orthorhombic ErSeI (space group Pmmn), temperature: 300, mass of: Se, mass: 127.6
functional: Boltzmann equation in r²SCAN+rVV10, with Se's mass set to 127.6
κl,avg (300 K, BTE, r2SCAN, mass of one element modified): 2.74 W/m-K
r2SCAN Boltzmann-transport lattice thermal conductivity κl along the best-conducting direction at 300 K after mass substitution on one element: 4.18 W/m-K
lattice thermal conductivity along the least conductive direction at 300 K (BTE, r2SCAN, one element's atomic mass modified): 0.51 W/m-K
r2SCAN-BTE phonon thermal conductivity anisotropy factor (highest/lowest direction) at 300 K after changing the atomic mass of one element: 8.14
r2SCAN BTE isotope-pure κph at T = 300 K, averaged over directions, with one element assigned a different mass: 2.77 W/m-K
mean relative phonon linewidth at 300 K (BTE, r2SCAN, one element's mass changed): 1.49 %

zinc-blende GeSi (space group F-43m), temperature: 300, mass of: Si, mass: 72.6
functional: Boltzmann equation in r²SCAN, with Si's mass set to 72.6
κl,avg (300 K, BTE, r2SCAN, mass of one element modified): 79.25 W/m-K
r2SCAN Boltzmann-transport lattice thermal conductivity κl along the best-conducting direction at 300 K after mass substitution on one element: 79.25 W/m-K
lattice thermal conductivity along the least conductive direction at 300 K (BTE, r2SCAN, one element's atomic mass modified): 79.25 W/m-K
r2SCAN-BTE phonon thermal conductivity anisotropy factor (highest/lowest direction) at 300 K after changing the atomic mass of one element: 1.00
r2SCAN BTE isotope-pure κph at T = 300 K, averaged over directions, with one element assigned a different mass: 88.16 W/m-K
mean relative phonon linewidth at 300 K (BTE, r2SCAN, one element's mass changed): 0.30 %

tetragonal CdMgSi2As4 (space group I-4), temperature: 300, mass of: Si, mass: 72.6
functional: Boltzmann equation in r²SCAN, with Si's mass set to 72.6
κl,avg (300 K, BTE, r2SCAN, mass of one element modified): 9.38 W/m-K
r2SCAN Boltzmann-transport lattice thermal conductivity κl along the best-conducting direction at 300 K after mass substitution on one element: 9.56 W/m-K
lattice thermal conductivity along the least conductive direction at 300 K (BTE, r2SCAN, one element's atomic mass modified): 9.01 W/m-K
r2SCAN-BTE phonon thermal conductivity anisotropy factor (highest/lowest direction) at 300 K after changing the atomic mass of one element: 1.06
r2SCAN BTE isotope-pure κph at T = 300 K, averaged over directions, with one element assigned a different mass: 9.52 W/m-K
mean relative phonon linewidth at 300 K (BTE, r2SCAN, one element's mass changed): 0.77 %

Zn2TaN3 (space group Cmc21), temperature: 300, mass of: Zn, mass: 24.3
functional: Boltzmann equation in r²SCAN, with Zn's mass set to 24.3
κl,avg (300 K, BTE, r2SCAN, mass of one element modified): 25.79 W/m-K
r2SCAN Boltzmann-transport lattice thermal conductivity κl along the best-conducting direction at 300 K after mass substitution on one element: 27.58 W/m-K
lattice thermal conductivity along the least conductive direction at 300 K (BTE, r2SCAN, one element's atomic mass modified): 24.54 W/m-K
r2SCAN-BTE phonon thermal conductivity anisotropy factor (highest/lowest direction) at 300 K after changing the atomic mass of one element: 1.12
r2SCAN BTE isotope-pure κph at T = 300 K, averaged over directions, with one element assigned a different mass: 25.97 W/m-K
mean relative phonon linewidth at 300 K (BTE, r2SCAN, one element's mass changed): 1.10 %

orthorhombic TaSr3As3O (space group Pnma), temperature: 300, mass of: Ta, mass: 30.0
functional: Boltzmann equation in r²SCAN, with Ta's mass set to 30
κl,avg (300 K, BTE, r2SCAN, mass of one element modified): 3.65 W/m-K
r2SCAN Boltzmann-transport lattice thermal conductivity κl along the best-conducting direction at 300 K after mass substitution on one element: 5.33 W/m-K
lattice thermal conductivity along the least conductive direction at 300 K (BTE, r2SCAN, one element's atomic mass modified): 2.05 W/m-K
r2SCAN-BTE phonon thermal conductivity anisotropy factor (highest/lowest direction) at 300 K after changing the atomic mass of one element: 2.60
r2SCAN BTE isotope-pure κph at T = 300 K, averaged over directions, with one element assigned a different mass: 3.69 W/m-K
mean relative phonon linewidth at 300 K (BTE, r2SCAN, one element's mass changed): 1.08 %

monoclinic LaYO4 (space group P2_1/m), temperature: 300, mass of: O, mass: 64.0
functional: Boltzmann equation in r²SCAN, with O's mass set to 64
κl,avg (300 K, BTE, r2SCAN, mass of one element modified): 4.78 W/m-K
r2SCAN Boltzmann-transport lattice thermal conductivity κl along the best-conducting direction at 300 K after mass substitution on one element: 5.22 W/m-K
lattice thermal conductivity along the least conductive direction at 300 K (BTE, r2SCAN, one element's atomic mass modified): 3.91 W/m-K
r2SCAN-BTE phonon thermal conductivity anisotropy factor (highest/lowest direction) at 300 K after changing the atomic mass of one element: 1.34
r2SCAN BTE isotope-pure κph at T = 300 K, averaged over directions, with one element assigned a different mass: 4.79 W/m-K
mean relative phonon linewidth at 300 K (BTE, r2SCAN, one element's mass changed): 1.55 %

Na2ZnSe2 (space group Ibam), temperature: 300, mass of: Na, mass: 39.1
functional: Boltzmann equation in r²SCAN+rVV10, with Na's mass set to 39.1
κl,avg (300 K, BTE, r2SCAN, mass of one element modified): 1.15 W/m-K
r2SCAN Boltzmann-transport lattice thermal conductivity κl along the best-conducting direction at 300 K after mass substitution on one element: 1.36 W/m-K
lattice thermal conductivity along the least conductive direction at 300 K (BTE, r2SCAN, one element's atomic mass modified): 0.93 W/m-K
r2SCAN-BTE phonon thermal conductivity anisotropy factor (highest/lowest direction) at 300 K after changing the atomic mass of one element: 1.47
r2SCAN BTE isotope-pure κph at T = 300 K, averaged over directions, with one element assigned a different mass: 1.15 W/m-K
mean relative phonon linewidth at 300 K (BTE, r2SCAN, one element's mass changed): 5.28 %

tetragonal AuY5Te4 (space group I4/m), temperature: 300, mass of: Au, mass: 127.6
functional: Boltzmann equation in r²SCAN, with Au's mass set to 127.6
remark: without scattering by electrons; metallic, and in good metals electrons carry most of the heat; the lattice part leaves out scattering by electrons, so may be too high
κl,avg (300 K, BTE, r2SCAN, mass of one element modified): 9.04 W/m-K
r2SCAN Boltzmann-transport lattice thermal conductivity κl along the best-conducting direction at 300 K after mass substitution on one element: 12.60 W/m-K
lattice thermal conductivity along the least conductive direction at 300 K (BTE, r2SCAN, one element's atomic mass modified): 7.27 W/m-K
r2SCAN-BTE phonon thermal conductivity anisotropy factor (highest/lowest direction) at 300 K after changing the atomic mass of one element: 1.73
r2SCAN BTE isotope-pure κph at T = 300 K, averaged over directions, with one element assigned a different mass: 9.19 W/m-K
r2SCAN phonon thermal conductivity in the a direction at 300 K from Boltzmann transport theory with one element's mass artificially altered: 7.27 W/m-K